Simulation summary

compound, space group, theory, result
GaScCa2Se5, Cmc21, r²SCAN, mean Bader effective charge QB of Ca 1.54 e; mean Bader effective charge QB of Sc 1.81 e; mean Bader effective charge QB of Ga 1.05 e; mean Bader effective charge QB of Se -1.19 e
Ni3Mn, P63/mmc, r²SCAN, mean Bader effective charge QB of Mn 0.69 e; mean Bader effective charge QB of Ni -0.23 e